Calculated properties

Task: estimate the scalar-relativistic r2SCAN result for an isolated pair of neutral Fe and Se atoms (lowest electronic state found, the interaction energy over the bare nuclei's repulsion) (remark: not checked against measurements).
Answer: V(r)/[Z₁Z₂e²/(4πε₀r)] at a separation of 2 Å -0.000520

Q: What does scalar-relativistic r2SCAN give for an isolated pair of neutral Be and Mn atoms (lowest electronic state found, the interaction energy over the bare nuclei's repulsion) (remark: not checked against measurements)?
A: The V(r)/[Z₁Z₂e²/(4πε₀r)] at a separation of 1.4 Å is 0.00318, the V(r)/[Z₁Z₂e²/(4πε₀r)] at a separation of 1.5 Å is 0.00223, the V(r)/[Z₁Z₂e²/(4πε₀r)] at a separation of 1.6 Å is 0.00152, the V(r)/[Z₁Z₂e²/(4πε₀r)] at a separation of 1.8 Å is 0.000613, the V(r)/[Z₁Z₂e²/(4πε₀r)] at a separation of 2 Å is -0.000273 and the V(r)/[Z₁Z₂e²/(4πε₀r)] at a separation of 2.2 Å is -0.000603.

Task: estimate the scalar-relativistic r2SCAN result for a single gas-phase pair of neutral Cr and Bi atoms (screened-to-unscreened ratio of the internuclear potential, for the lowest state found) (remark: not checked against measurements; lacks spin-orbit coupling, which matters here).
Answer: V(r)/[Z₁Z₂e²/(4πε₀r)] at a separation of 1.8 Å 0.000414, V(r)/[Z₁Z₂e²/(4πε₀r)] at a separation of 2 Å 0.000119, V(r)/[Z₁Z₂e²/(4πε₀r)] at a separation of 2.2 Å -3.25e-05 and V(r)/[Z₁Z₂e²/(4πε₀r)] at a separation of 2.4 Å -0.000105

Q: What does scalar-relativistic r2SCAN give for a single gas-phase pair of neutral Mg and Cu atoms (screened-to-unscreened ratio of the internuclear potential, for the lowest state found) (remark: not checked against measurements)?
A: The V(r)/[Z₁Z₂e²/(4πε₀r)] at a separation of 1.6 Å is 0.00105, the V(r)/[Z₁Z₂e²/(4πε₀r)] at a separation of 1.8 Å is 0.000241, the V(r)/[Z₁Z₂e²/(4πε₀r)] at a separation of 2 Å is -0.000228 and the V(r)/[Z₁Z₂e²/(4πε₀r)] at a separation of 2.2 Å is -0.000480.

Task: estimate the scalar-relativistic r2SCAN result for a single gas-phase pair of neutral Mo and Te atoms (screened-to-unscreened ratio of the internuclear potential, for the lowest state found) (remark: not checked against measurements).
Answer: V(r)/[Z₁Z₂e²/(4πε₀r)] at a separation of 0.8 Å 0.0158, V(r)/[Z₁Z₂e²/(4πε₀r)] at a separation of 0.9 Å 0.0112, V(r)/[Z₁Z₂e²/(4πε₀r)] at a separation of 1 Å 0.00818, V(r)/[Z₁Z₂e²/(4πε₀r)] at a separation of 1.1 Å 0.00601, V(r)/[Z₁Z₂e²/(4πε₀r)] at a separation of 1.2 Å 0.00440 and V(r)/[Z₁Z₂e²/(4πε₀r)] at a separation of 1.3 Å 0.00320

Q: What does scalar-relativistic r2SCAN give for a single gas-phase pair of neutral Y and Mo atoms (screened-to-unscreened ratio of the internuclear potential, for the lowest state found) (remark: not checked against measurements)?
A: The V(r)/[Z₁Z₂e²/(4πε₀r)] at a separation of 2.2 Å is -0.000135.

Q: What does scalar-relativistic r2SCAN give for a single gas-phase pair of neutral Cs and Ta atoms (screened-to-unscreened ratio of the internuclear potential, for the lowest state found) (remark: not checked against measurements)?
A: The V(r)/[Z₁Z₂e²/(4πε₀r)] at a separation of 0.9 Å is 0.00764, the V(r)/[Z₁Z₂e²/(4πε₀r)] at a separation of 1 Å is 0.00547 and the V(r)/[Z₁Z₂e²/(4πε₀r)] at a separation of 1.1 Å is 0.00394.

Q: What does scalar-relativistic r2SCAN give for a single gas-phase pair of neutral O and Ba atoms (screened-to-unscreened ratio of the internuclear potential, for the lowest state found) (remark: not checked against measurements)?
A: The V(r)/[Z₁Z₂e²/(4πε₀r)] at a separation of 0.5 Å is 0.0673, the V(r)/[Z₁Z₂e²/(4πε₀r)] at a separation of 0.6 Å is 0.0461, the V(r)/[Z₁Z₂e²/(4πε₀r)] at a separation of 0.7 Å is 0.0329, the V(r)/[Z₁Z₂e²/(4πε₀r)] at a separation of 0.8 Å is 0.0233, the V(r)/[Z₁Z₂e²/(4πε₀r)] at a separation of 0.9 Å is 0.0157 and the V(r)/[Z₁Z₂e²/(4πε₀r)] at a separation of 1 Å is 0.0101.